Simulation summary

compound; space group; theory; result; experiment
Ag; No. 225; DFT-PBEsol; "single-crystal elastic constant C44 53.02 GPa; polycrystalline transverse sound velocity 1.796 km/s; ΘD (elastic) 236.0 K"; C44 46.1 GPa (A1, single crystal, 298 K, adiabatic), transverse speed of sound 1600 m/s, Debye temperature 215 K (representative value)
Al3AsSb2; No. 115; PET-OMat-S (machine-learned potential); single-crystal elastic constant C44 39.99 GPa; -